Relaxed structures from a DFT study of the etch step (*Ge)2(*GeH)Ge• + CH3Cl(g) → (*Ge)2(*GeH)GeCl + CH3(g) (the dangling bond taking Cl from CH3Cl) on Ge(100)-(2×1), with one H on each dimer atom

They can include metastable forms, forms that only their symmetry keeps from distorting, and reference structures, such as a clean host or a free molecule. Many lattices were held, and may come from another functional. Learned potentials proposed many of the starting structures, and made any amorphous part.

A slab (1 C, 1 Cl, 56 Ge and 26 H atoms, net moment 1 μB), relaxed in r2SCAN+rVV10 with the first 32 atoms held:
84
Lattice="11.3135 0 0 0 11.3135 0 0 0 27.5" pbc="T T F"
H 3.677 0.849 6.007
H 9.331 0.846 6
H 4.808 1.98 6.007
H 10.467 1.982 6
H 0.846 3.674 6
H 6.505 3.677 6.007
H 1.982 4.811 6
H 7.637 4.808 6.007
H 3.674 6.503 6
H 9.334 6.505 6.007
H 4.811 7.639 6
H 10.465 7.637 6.007
H 0.849 9.334 6.007
H 6.503 9.331 6
H 1.98 10.465 6.007
H 7.639 10.467 6
Ge 2.828 0 6.937
Ge 8.485 0 6.937
Ge 0 2.828 6.937
Ge 5.657 2.828 6.937
Ge 2.828 5.657 6.937
Ge 8.485 5.657 6.937
Ge 0 8.485 6.937
Ge 5.657 8.485 6.937
Ge 1.414 1.414 8.352
Ge 7.071 1.414 8.352
Ge 4.243 4.243 8.352
Ge 9.899 4.243 8.352
Ge 1.414 7.071 8.352
Ge 7.071 7.071 8.352
Ge 4.243 9.899 8.352
Ge 9.899 9.899 8.352
Ge 11.292 0.023 9.762
Ge 2.81 2.846 9.765
Ge 8.507 2.807 9.765
Ge 0.022 5.633 9.761
Ge 5.634 5.681 9.764
Ge 2.853 8.462 9.763
Ge 8.463 8.504 9.764
Ge 5.68 11.291 9.763
Ge 4.244 1.411 11.101
Ge 7.071 4.248 11.095
Ge 9.897 7.067 11.096
Ge 1.418 9.901 11.091
Ge 9.9 1.413 11.262
Ge 1.418 4.242 11.258
Ge 4.246 7.074 11.267
Ge 7.068 9.895 11.262
Ge 0.001 8.486 12.449
Ge 5.668 2.831 12.465
Ge 8.482 5.65 12.472
Ge 2.837 11.303 12.469
Ge 0.006 2.827 12.72
Ge 2.83 5.658 12.723
Ge 5.658 8.486 12.738
Ge 8.484 11.307 12.72
Ge 1.496 1.331 14.013
Ge 6.996 1.487 14.019
Ge 4.325 4.177 14.025
Ge 9.828 4.316 14.021
Ge 7.14 6.988 14.04
Ge 1.329 7.15 14.007
Ge 9.979 9.813 14.009
Ge 4.165 9.974 14.047
Ge 5.128 0.541 15.285
Ge 3.356 2.304 15.271
Ge 7.967 3.346 15.278
Ge 6.183 5.125 15.326
Ge 10.787 6.185 15.275
Ge 9.023 7.953 15.278
Ge 2.28 9.011 15.279
Ge 0.521 10.785 15.273
H 5.524 0.205 16.742
H 2.97 2.682 16.721
H 8.361 2.95 16.722
H 11.173 5.81 16.726
H 8.676 8.342 16.731
H 2.604 8.605 16.733
H 0.139 11.162 16.724
Cl 5.63 8.333 17.334
H 4.117 9.984 18.091
C 4.737 9.239 18.587
H 4.12 8.535 19.139
H 5.461 9.719 19.242

A slab (1 C, 1 Cl, 56 Ge and 26 H atoms, net moment 1 μB), relaxed in r2SCAN+rVV10 with the first 32 atoms held:
84
Lattice="11.3135 0 0 0 11.3135 0 0 0 27.5" pbc="T T F"
H 3.677 0.849 6.007
H 9.331 0.846 6
H 4.808 1.98 6.007
H 10.467 1.982 6
H 0.846 3.674 6
H 6.505 3.677 6.007
H 1.982 4.811 6
H 7.637 4.808 6.007
H 3.674 6.503 6
H 9.334 6.505 6.007
H 4.811 7.639 6
H 10.465 7.637 6.007
H 0.849 9.334 6.007
H 6.503 9.331 6
H 1.98 10.465 6.007
H 7.639 10.467 6
Ge 2.828 0 6.937
Ge 8.485 0 6.937
Ge 0 2.828 6.937
Ge 5.657 2.828 6.937
Ge 2.828 5.657 6.937
Ge 8.485 5.657 6.937
Ge 0 8.485 6.937
Ge 5.657 8.485 6.937
Ge 1.414 1.414 8.352
Ge 7.071 1.414 8.352
Ge 4.243 4.243 8.352
Ge 9.899 4.243 8.352
Ge 1.414 7.071 8.352
Ge 7.071 7.071 8.352
Ge 4.243 9.899 8.352
Ge 9.899 9.899 8.352
Ge 11.289 0.024 9.764
Ge 8.507 2.806 9.765
Ge 2.807 2.851 9.764
Ge 0.021 5.635 9.76
Ge 5.633 5.681 9.762
Ge 2.847 8.467 9.765
Ge 8.462 8.507 9.764
Ge 5.678 11.293 9.76
Ge 4.242 1.412 11.094
Ge 7.07 4.245 11.094
Ge 9.902 7.072 11.094
Ge 1.411 9.904 11.098
Ge 9.899 1.415 11.268
Ge 1.41 4.243 11.26
Ge 4.241 7.073 11.262
Ge 7.071 9.904 11.26
Ge 2.827 0.004 12.465
Ge 5.658 2.826 12.46
Ge 8.489 5.656 12.461
Ge 11.31 8.488 12.464
Ge 0.002 2.829 12.731
Ge 2.819 5.662 12.72
Ge 5.652 8.496 12.722
Ge 8.484 11.312 12.731
Ge 1.496 1.336 14.03
Ge 6.986 1.489 14.028
Ge 4.298 4.15 14.007
Ge 9.827 4.328 14.028
Ge 7.165 7.017 14.009
Ge 1.329 7.154 14.024
Ge 9.979 9.818 14.029
Ge 4.161 9.986 14.025
Ge 6.203 5.111 15.21
Ge 5.123 0.53 15.299
Ge 3.356 2.3 15.303
Ge 7.974 3.341 15.286
Ge 10.786 6.191 15.298
Ge 9.017 7.958 15.302
Ge 2.3 9.014 15.284
Ge 0.531 10.783 15.289
H 5.504 0.138 16.747
H 2.98 2.704 16.747
H 11.177 5.81 16.746
H 8.617 8.335 16.747
H 2.68 8.632 16.732
H 0.15 11.163 16.74
H 8.304 3.011 16.759
Cl 5.634 5.678 17.247
H 3.613 7.904 19.04
C 4.162 7.207 19.655
H 3.741 6.238 19.88
H 5.153 7.458 20.002

A slab (1 C, 1 Cl, 56 Ge and 26 H atoms, net moment 1 μB), relaxed in r2SCAN+rVV10 with the first 32 atoms held:
84
Lattice="11.3135 0 0 0 11.3135 0 0 0 27.5" pbc="T T F"
H 3.677 0.849 6.007
H 9.331 0.846 6
H 4.808 1.98 6.007
H 10.467 1.982 6
H 0.846 3.674 6
H 6.505 3.677 6.007
H 1.982 4.811 6
H 7.637 4.808 6.007
H 3.674 6.503 6
H 9.334 6.505 6.007
H 4.811 7.639 6
H 10.465 7.637 6.007
H 0.849 9.334 6.007
H 6.503 9.331 6
H 1.98 10.465 6.007
H 7.639 10.467 6
Ge 2.828 0 6.937
Ge 8.485 0 6.937
Ge 0 2.828 6.937
Ge 5.657 2.828 6.937
Ge 2.828 5.657 6.937
Ge 8.485 5.657 6.937
Ge 0 8.485 6.937
Ge 5.657 8.485 6.937
Ge 1.414 1.414 8.352
Ge 7.071 1.414 8.352
Ge 4.243 4.243 8.352
Ge 9.899 4.243 8.352
Ge 1.414 7.071 8.352
Ge 7.071 7.071 8.352
Ge 4.243 9.899 8.352
Ge 9.899 9.899 8.352
Ge 11.29 0.024 9.763
Ge 2.81 2.848 9.765
Ge 8.506 2.808 9.767
Ge 0.023 5.633 9.762
Ge 5.633 5.681 9.764
Ge 2.852 8.462 9.763
Ge 8.464 8.504 9.765
Ge 5.679 11.291 9.762
Ge 4.246 1.413 11.099
Ge 7.068 4.246 11.099
Ge 9.9 7.068 11.097
Ge 1.415 9.899 11.089
Ge 9.899 1.414 11.265
Ge 1.416 4.242 11.261
Ge 4.244 7.072 11.267
Ge 7.071 9.898 11.261
Ge 5.667 2.829 12.472
Ge 8.485 5.648 12.471
Ge 0 8.488 12.455
Ge 2.827 11.312 12.459
Ge 0.003 2.829 12.725
Ge 2.828 5.659 12.727
Ge 5.658 8.488 12.733
Ge 8.482 11.31 12.727
Ge 1.495 1.333 14.017
Ge 6.994 1.489 14.033
Ge 4.323 4.177 14.03
Ge 9.825 4.317 14.029
Ge 7.145 6.993 14.034
Ge 1.329 7.153 14.014
Ge 9.981 9.817 14.017
Ge 4.161 9.986 14.026
Ge 5.121 0.538 15.293
Ge 3.354 2.305 15.278
Ge 7.964 3.349 15.29
Ge 6.185 5.13 15.316
Ge 10.786 6.187 15.283
Ge 9.022 7.955 15.283
Ge 2.287 9.02 15.277
Ge 0.522 10.79 15.282
H 5.971 8.772 16.639
H 5.495 0.164 16.745
H 2.967 2.683 16.726
H 8.355 2.962 16.734
H 11.173 5.813 16.732
H 8.66 8.342 16.733
H 2.646 8.633 16.732
H 0.144 11.167 16.733
C 5.802 8.527 17.688
H 6.082 7.494 17.883
H 4.762 8.702 17.954
Cl 6.825 9.592 18.687

A slab (1 C, 1 Cl, 56 Ge and 26 H atoms, net moment 1 μB), relaxed in r2SCAN+rVV10 with the first 32 atoms held:
84
Lattice="11.3135 0 0 0 11.3135 0 0 0 27.5" pbc="T T F"
H 3.677 0.849 6.007
H 9.331 0.846 6
H 4.808 1.98 6.007
H 10.467 1.982 6
H 0.846 3.674 6
H 6.505 3.677 6.007
H 1.982 4.811 6
H 7.637 4.808 6.007
H 3.674 6.503 6
H 9.334 6.505 6.007
H 4.811 7.639 6
H 10.465 7.637 6.007
H 0.849 9.334 6.007
H 6.503 9.331 6
H 1.98 10.465 6.007
H 7.639 10.467 6
Ge 2.828 0 6.937
Ge 8.485 0 6.937
Ge 0 2.828 6.937
Ge 5.657 2.828 6.937
Ge 2.828 5.657 6.937
Ge 8.485 5.657 6.937
Ge 0 8.485 6.937
Ge 5.657 8.485 6.937
Ge 1.414 1.414 8.352
Ge 7.071 1.414 8.352
Ge 4.243 4.243 8.352
Ge 9.899 4.243 8.352
Ge 1.414 7.071 8.352
Ge 7.071 7.071 8.352
Ge 4.243 9.899 8.352
Ge 9.899 9.899 8.352
Ge 11.29 0.023 9.763
Ge 2.809 2.85 9.765
Ge 8.508 2.805 9.764
Ge 0.024 5.632 9.763
Ge 5.634 5.68 9.763
Ge 2.852 8.461 9.762
Ge 8.463 8.505 9.765
Ge 5.681 11.291 9.763
Ge 4.243 1.412 11.098
Ge 7.07 4.242 11.095
Ge 9.901 7.07 11.097
Ge 1.414 9.898 11.088
Ge 9.899 1.413 11.265
Ge 1.416 4.241 11.264
Ge 4.244 7.071 11.264
Ge 7.072 9.899 11.263
Ge 5.669 2.825 12.469
Ge 8.489 5.643 12.466
Ge 0.003 8.487 12.46
Ge 2.827 11.309 12.457
Ge 0.004 2.826 12.725
Ge 2.831 5.657 12.729
Ge 5.656 8.487 12.728
Ge 8.485 11.31 12.728
Ge 1.499 1.332 14.013
Ge 6.994 1.486 14.034
Ge 4.331 4.172 14.03
Ge 9.829 4.316 14.029
Ge 7.146 6.989 14.024
Ge 1.335 7.154 14.022
Ge 9.983 9.819 14.02
Ge 4.163 9.985 14.023
Ge 5.121 0.534 15.294
Ge 3.351 2.303 15.281
Ge 7.968 3.348 15.291
Ge 6.196 5.129 15.321
Ge 10.785 6.19 15.284
Ge 9.014 7.957 15.278
Ge 2.291 9.028 15.28
Ge 0.525 10.793 15.282
H 5.496 0.151 16.745
H 2.945 2.673 16.724
H 8.359 2.961 16.737
H 11.168 5.815 16.737
H 3.573 5.944 16.679
H 8.63 8.334 16.728
H 2.662 8.66 16.738
H 0.15 11.169 16.735
C 3.479 5.889 17.765
H 2.488 5.539 18.044
H 3.688 6.859 18.209
Cl 4.685 4.724 18.373

A slab (1 C, 1 Cl, 56 Ge and 26 H atoms, net moment 1 μB), relaxed in r2SCAN+rVV10 with the first 32 atoms held:
84
Lattice="11.3135 0 0 0 11.3135 0 0 0 27.5" pbc="T T F"
H 3.677 0.849 6.007
H 9.331 0.846 6
H 4.808 1.98 6.007
H 10.467 1.982 6
H 0.846 3.674 6
H 6.505 3.677 6.007
H 1.982 4.811 6
H 7.637 4.808 6.007
H 3.674 6.503 6
H 9.334 6.505 6.007
H 4.811 7.639 6
H 10.465 7.637 6.007
H 0.849 9.334 6.007
H 6.503 9.331 6
H 1.98 10.465 6.007
H 7.639 10.467 6
Ge 2.828 0 6.937
Ge 8.485 0 6.937
Ge 0 2.828 6.937
Ge 5.657 2.828 6.937
Ge 2.828 5.657 6.937
Ge 8.485 5.657 6.937
Ge 0 8.485 6.937
Ge 5.657 8.485 6.937
Ge 1.414 1.414 8.352
Ge 7.071 1.414 8.352
Ge 4.243 4.243 8.352
Ge 9.899 4.243 8.352
Ge 1.414 7.071 8.352
Ge 7.071 7.071 8.352
Ge 4.243 9.899 8.352
Ge 9.899 9.899 8.352
Ge 11.289 0.024 9.763
Ge 2.809 2.85 9.766
Ge 8.505 2.809 9.767
Ge 0.022 5.633 9.763
Ge 5.633 5.681 9.764
Ge 2.851 8.462 9.763
Ge 8.465 8.505 9.765
Ge 5.679 11.292 9.762
Ge 4.245 1.414 11.098
Ge 7.068 4.247 11.098
Ge 9.9 7.069 11.098
Ge 1.414 9.9 11.09
Ge 9.899 1.416 11.266
Ge 1.414 4.242 11.263
Ge 4.242 7.072 11.266
Ge 7.071 9.899 11.26
Ge 2.826 0.001 12.458
Ge 5.666 2.829 12.471
Ge 8.482 5.651 12.472
Ge 0.002 8.486 12.457
Ge 8.482 0 12.727
Ge 0.001 2.831 12.73
Ge 2.826 5.658 12.728
Ge 5.655 8.49 12.727
Ge 1.495 1.333 14.02
Ge 6.994 1.492 14.034
Ge 4.32 4.172 14.029
Ge 9.819 4.32 14.032
Ge 7.133 6.991 14.032
Ge 1.332 7.154 14.022
Ge 9.984 9.821 14.015
Ge 4.161 9.986 14.02
Ge 5.123 0.534 15.289
Ge 3.354 2.301 15.282
Ge 7.955 3.358 15.293
Ge 6.169 5.133 15.325
Ge 10.78 6.191 15.286
Ge 9.012 7.962 15.273
Ge 2.3 9.017 15.283
Ge 0.529 10.785 15.285
H 5.498 0.145 16.738
H 2.969 2.68 16.73
H 8.348 2.977 16.739
H 11.155 5.82 16.742
H 8.644 8.361 16.724
H 2.685 8.631 16.731
H 0.144 11.164 16.734
H 8.336 5.671 17.856
H 6.965 6.79 18.105
C 7.582 6.019 18.561
Cl 6.534 4.642 18.991
H 8.053 6.389 19.469

A slab (1 C, 1 Cl, 56 Ge and 26 H atoms, net moment 1 μB), relaxed in r2SCAN+rVV10 with the first 32 atoms held:
84
Lattice="11.3135 0 0 0 11.3135 0 0 0 27.5" pbc="T T F"
H 3.677 0.849 6.007
H 9.331 0.846 6
H 4.808 1.98 6.007
H 10.467 1.982 6
H 0.846 3.674 6
H 6.505 3.677 6.007
H 1.982 4.811 6
H 7.637 4.808 6.007
H 3.674 6.503 6
H 9.334 6.505 6.007
H 4.811 7.639 6
H 10.465 7.637 6.007
H 0.849 9.334 6.007
H 6.503 9.331 6
H 1.98 10.465 6.007
H 7.639 10.467 6
Ge 2.828 0 6.937
Ge 8.485 0 6.937
Ge 0 2.828 6.937
Ge 5.657 2.828 6.937
Ge 2.828 5.657 6.937
Ge 8.485 5.657 6.937
Ge 0 8.485 6.937
Ge 5.657 8.485 6.937
Ge 1.414 1.414 8.352
Ge 7.071 1.414 8.352
Ge 4.243 4.243 8.352
Ge 9.899 4.243 8.352
Ge 1.414 7.071 8.352
Ge 7.071 7.071 8.352
Ge 4.243 9.899 8.352
Ge 9.899 9.899 8.352
Ge 11.291 0.024 9.762
Ge 2.811 2.846 9.765
Ge 8.505 2.808 9.767
Ge 0.022 5.633 9.761
Ge 5.634 5.681 9.764
Ge 2.852 8.463 9.764
Ge 8.463 8.504 9.765
Ge 5.68 11.29 9.762
Ge 4.245 1.41 11.1
Ge 7.068 4.248 11.098
Ge 9.898 7.067 11.096
Ge 1.416 9.902 11.091
Ge 9.9 1.413 11.263
Ge 1.417 4.242 11.258
Ge 4.246 7.074 11.267
Ge 7.067 9.895 11.262
Ge 5.665 2.831 12.467
Ge 8.482 5.651 12.474
Ge 0 8.487 12.45
Ge 2.833 11.305 12.467
Ge 0.005 2.829 12.722
Ge 2.829 5.659 12.724
Ge 5.656 8.486 12.738
Ge 8.483 11.308 12.72
Ge 1.497 1.334 14.015
Ge 6.997 1.49 14.02
Ge 4.326 4.18 14.029
Ge 9.827 4.317 14.024
Ge 7.142 6.993 14.045
Ge 1.329 7.153 14.01
Ge 9.979 9.815 14.01
Ge 4.161 9.975 14.043
Ge 5.127 0.539 15.281
Ge 3.358 2.307 15.274
Ge 7.966 3.348 15.283
Ge 6.185 5.127 15.324
Ge 10.788 6.187 15.279
Ge 9.023 7.956 15.282
Ge 2.278 9.017 15.282
Ge 0.52 10.79 15.272
H 5.521 0.192 16.735
H 2.976 2.682 16.726
H 8.361 2.948 16.725
H 11.178 5.812 16.729
H 8.674 8.346 16.735
H 2.604 8.624 16.74
H 0.138 11.167 16.724
Cl 5.547 8.161 17.338
H 4.117 9.824 18.222
C 4.987 9.293 18.602
H 5.794 9.988 18.819
H 4.728 8.713 19.485
